LDA predicts that Hf3ZrCo4Ni4In4 (space group P-43m) (remark: doubtful) has an energy of formation of -0.38 eV per atom. r²SCAN predicts that Cd4ZnS5 (space group I-4) has an energy of formation of -0.83 eV per atom.